Calculated properties

Mg-doped zinc-blende BeO (50% of cations replaced), zero stress, one Be24Mg24O48 special quasirandom structure (SQS) by HSE06 on r2SCAN+rVV10 geometries (remark: this method missed its lab check) => calculated band gap (counting any defect levels) 6.26 eV
bilayer of α-In2Se3-type Al2Se3 (fourfold side down) on α-In2Se3-type Al2Se3 (fourfold side up) in AcBbA BaAcB stacking, stacking notation starts at the bottom, capitals mark anions by HSE06 on r2SCAN+rVV10 geometries (remark: not checked against measurements) => calculated band gap 2.24 eV